Calculated properties

TiGe3Te8 (space group P2)
functional: HSE06 hybrid DFT
remark: doubtful: the cell and its end members may not have kept one structure
energy of mixing from GeTe2 and TiTe2 in the Pbcn structure: 41.41 meV/atom

InAlNSb (space group P3m1)
functional: TASK
remark: doubtful
density of states within about 0.2 eV of the Fermi level: 0.138 states/eV per atom

monoclinic tungsten(VI) oxide (space group P21/c), under uniaxial strain of -1% in the [100] direction
functional: HSE06 hybrid DFT
remark: doubtful
energy relative to the unstrained cell: -0.080 meV/atom
uniaxial stress, positive in tension: 0.066 GPa

GaSbSeTe2 (space group C2/m)
functional: HSE12s
theoretical band gap: 0.36 eV

Ba3MgAg2 (space group P4/mmm)
functional: DFT (PBEsol)
elastic constant C33: 35.33 GPa
elastic constant C44: 15.18 GPa
Drude plasma energy (mean over directions): 3.687 eV
Drude plasma energy (in the basal plane): 3.554 eV
Drude plasma energy (along c): 3.938 eV
resistivity times mean free path, ρλ (mean over directions): 17.53 10⁻¹⁶ Ω m²

BaAg3Pb (space group I4mm)
functional: HSE06 hybrid DFT
remark: without LO-TO splitting
top optical phonon: 136 cm-1

HfZrNbN2 (space group R3m)
functional: DFT (PBEsol)
lowest optical phonon at the zone centre (negative if imaginary): 103.6 cm⁻¹
resistivity from phonons at 300 K (in the basal plane): 35.63 μΩ cm
resistivity from phonons at 300 K (along c): 13.71 μΩ cm
electron-phonon coupling constant λ: 0.494
electrons' mean free path at 300 K: 5.800 nm

AgInGa4S4Se4 (space group P-42m)
functional: TASK
theoretical smallest direct gap: 1.804 eV

YGaO3 (space group R-3c)
functional: HISS
volume: 10.8 Å³/atom

Mg2PtCu (space group Fm-3m)
functional: DFT (PBEsol)
phonon-limited resistivity at 300 K: 6.2 μΩ cm

MgPt2In (space group P4/mmm)
functional: DFT (PBEsol)
elastic constant C33: 222.8 GPa
elastic constant C44: 74.90 GPa
Drude plasma energy (mean over directions): 7.077 eV
Drude plasma energy (in the basal plane): 5.910 eV
Drude plasma energy (along c): 8.967 eV
resistivity times mean free path, ρλ (mean over directions): 11.87 10⁻¹⁶ Ω m²

zinc metagermanate (space group Amm2), under uniaxial strain of +1% in the [010] direction
functional: SevenNet-l3i5 (machine-learned potential)
energy relative to the unstrained cell: 0.852 meV/atom
uniaxial stress, positive in tension: 1.850 GPa

RhPt5 (space group Cmmm), biaxially strained by +3% in the (010) plane
functional: HSE06 hybrid DFT
lowest optical phonon at the zone centre (negative if imaginary): 102.3 cm⁻¹

Mn4Pd3Cu (space group P4/mmm)
functional: HSE06 hybrid DFT
remark: not the ground state
theoretical band gap: 0.00 eV

Mg3BeS4 (space group R-3m)
functional: optPBE-vdW
remark: doubtful
hole mass (harmonic mean over directions): 0.589 m_e

Na6Al2AsP3 (space group Cm)
functional: r2SCAN meta-GGA
remark: doubtful
mean electron mass: 0.49 m_e

In4Al3P4Sb3 (space group R3m)
functional: MS2
remark: doubtful: it includes the strain energy of another functional's geometry
energy of formation: -0.23 eV/atom

K2AuBr2Cl2 (space group Cmmm), -1.5% biaxial strain in the (001) plane
functional: HISS+SOC
volume: 31.5 Å³/atom

SrMn2C2 (space group I4/mmm)
functional: HISS
volume: 13.6 Å³/atom

Li2CaI4 (space group C2/m)
functional: DFT (PBEsol)
bulk modulus: 13 GPa

ScPt2Zn3 (space group P6/mmm)
functional: DFT (PBEsol)
remark: without LO-TO splitting
top optical phonon: 296 cm-1

AgScSnO4 (space group I-4)
functional: WC
mean electron mass: 0.57 m_e

MgBiO3 (space group R3)
functional: HSE06 hybrid DFT
theoretical band gap: 1.98 eV

WMoTiC3 (space group P-6)
functional: PET-OMat-S (machine-learned potential)
remark: without LO-TO splitting
top optical phonon: 645 cm-1

MgAg2SnS4 (space group P-42m), biaxially strained by -2% in the (001) plane
functional: SOGGA
volume: 22.7 Å³/atom

Zr4Nb4SiGe3 (space group I4mm)
functional: HSE06 hybrid DFT
density of states within about 0.4 eV of the Fermi level: 0.337 states/eV per atom

Pt2AgZn (space group Pmmm)
functional: r2SCAN meta-GGA
lattice constant a: 2.841 Å
lattice constant b: 3.659 Å
lattice constant c: 5.862 Å
density: 15.35 g/cm³
mean distance to the nearest neighbour: 2.715 Å

VMo2Co9 (space group P-3m1)
functional: DFT (PBEsol)
volume: 10.9 Å³/atom

SrMgGa4 (space group P-6m2)
functional: r2SCAN meta-GGA
density of states within about 0.2 eV of the Fermi level: 0.241 states/eV per atom
Drude plasma energy (mean over directions): 3.861 eV
Drude plasma energy (in the basal plane): 3.961 eV
Drude plasma energy (along c): 3.653 eV
resistivity times mean free path, ρλ (mean over directions): 23.54 10⁻¹⁶ Ω m²
resistivity times mean free path, ρλ (in the basal plane): 21.77 10⁻¹⁶ Ω m²

Sc6CuAuIn4 (space group I4/mmm), biaxially strained by -3% in the (001) plane
functional: MACE-MPA-0 (machine-learned potential)
remark: without LO-TO splitting
top optical phonon: 208 cm-1

Nb2CuC MAX phase
functional: DFT (PBEsol)
volume: 13.7 Å³/atom

Mg2ScPd2 (space group C2/m), -0.8% uniaxial strain along [001]
functional: MS-B86bl
volume: 17.9 Å³/atom